Calculated properties

When PbSn2Te2Se in C2 is calculated with DFT-r2SCAN (remark: doubtful: the cells may differ in a second way, such as a distortion that only some of them made, so their differences needn't come from the stated change), the mixing enthalpy with respect to Immm PbSn2Te3 and Immm PbSn2Se3 is 8.005 meV atom⁻¹. When monoclinic Pb2Sn4Te3Se3 in C2/m is calculated with MS-PBEl (remark: doubtful: it includes the strain energy of another functional's geometry), the mixing enthalpy with respect to Immm PbSn2Te3 and Immm PbSn2Se3 is 14.85 meV atom⁻¹.